Sn8Ge2S9Se (P1), neutral sulfur antisite on the tin site (site 5 of 8), 40-atom cell, from the pure elements | r²SCAN (remark: doubtful: it includes the strain energy of another functional's geometry) | formation energy E_f 1.57 eV
Ru4RhAl5 (P4/mmm) | mBEEF | calculated bandgap energy 0.00 eV